DFT results

PW91 gives ordered Mg0.5Zn0.5O (11-20) (#166) (6.0-Å-thick slab) an ionization potential of 4.6 eV.
DFT-PBE gives a (111)-oriented surface of carbon (C) (#227) (4.1 Å thick hydrogen-passivated film) an ionization potential of 4.1 eV.
DFT-PBEsol predicts that a two-dimensional (2D) nanosheet of ordered InTe0.75S0.25 (remark: doubtful) has an ionization potential of 5.5 eV.
HSE03 gives a two-dimensional (2D) nanosheet of H2NiO2 (#164) (number of layers: 1) an ionization potential of 4.0 eV.
DFT (LDA) predicts that a (001) slab of lithium fluoride (LiF) (roughly 10 Å in thickness, outermost Li sites occupied by Na) has an ionization potential of 6.4 eV.
LAK predicts that a neutral Sn antisite on the S site (next to 2 Hf and 1 Sn) in a sheet of Hf2SnS6 (27-atom host supercell) (remark: doubtful: the k-points may have missed a band edge, or a crossing of bands) has an ionization potential of 5.4 eV.
revPBE+D3(BJ) gives the (100) surface of Li2AgSb (Cmcm) (12.1 Å film) an ionization potential of 3.2 eV.
DFT-HSE06 predicts that CuPt-ordered InP0.5As0.5 (11-20) (#160) (4.2-Å-thick slab) has an ionization potential of 5.6 eV.
PBE+U predicts that Li2VO3 (010) (#9) (4.2-Å-thick slab) has an ionization potential of 3.9 eV.
DFT-r2SCAN gives ilmenite cadmium titanate (10-11) (8.7-Å-thick slab) an ionization potential of 6.3 eV.
PBE+D3(BJ) gives a (001)-oriented surface of germanium (Ge) (15.6 Å thick hydrogen-passivated film) an ionization potential of 4.5 eV.
HSE06@PBE predicts that the (100) surface of orthorhombic MgSiN2 (Pna21) (8.0 Å film) has an ionization potential of 5.7 eV.
DFT-PBE gives the (11-20) surface of Si3Ge2Sn (P3m1) (6.1 Å film, hydrogen-capped) an ionization potential of 4.8 eV.
DFT-PBE predicts that ordered PbS0.5Se0.5 (11-20) (#166) (4.3-Å-thick slab) has an ionization potential of 4.8 eV.
HSE06@PBE predicts that a two-dimensional (2D) nanosheet of BaPbSn2F8 (#12) (number of layers: 1) has an ionization potential of 6.8 eV.
MS2 gives cubic aluminum phosphide (110) (5.8-Å-thick slab) an ionization potential of 5.8 eV.
DFT-r2SCAN predicts that the (11-20) surface of In2CO (R3m) (5.5 Å film) has an ionization potential of 4.8 eV.
PBE+D3(BJ) gives a two-dimensional (2D) nanosheet of Ga3Te2Se (#8) (2L) (remark: doubtful) an ionization potential of 4.9 eV.
r²SCAN+D3(BJ) predicts that rock-salt cadmium oxide (001) (4.7-Å-thick slab) has an ionization potential of 5.0 eV.
DFT-HSE06 gives a two-dimensional (2D) nanosheet of bismuth telluride (Bi2Te3) (#166) (3L) an ionization potential of 5.2 eV. Experiment gives Bi2Te3 (R-3m) an ionisation energy of 5.3 eV (photoemission threshold).
DFT-PBE predicts that a two-dimensional (2D) nanosheet of arsenic triselenide (As2Se3) has an ionization potential of 5.2 eV.
DFT (LDA) predicts that ordered Ge0.5Si0.5O2 (100) (#31) (7.0-Å-thick slab) has an ionization potential of 7.2 eV.
DFT (LDA) gives a two-dimensional (2D) nanosheet of BiSbS3 (#160) (3L) (remark: doubtful) an ionization potential of 6.0 eV.
optB88-vdW predicts that a two-dimensional (2D) nanosheet of SnPtTeSSe2 (remark: doubtful) has an ionization potential of 5.4 eV.